Calculated properties

With rVV10, we obtain for Sc2SeTe2 (R-3m) a density of 5.022 g/cc, a nearest-neighbor distance averaged over all atoms of 2.857 Å, a lattice parameter along the a axis of 4.033 Å, a lattice parameter c of 29.86 Å and an avg. NN distance at the Sc site (6 neighbors) of 2.870 Å.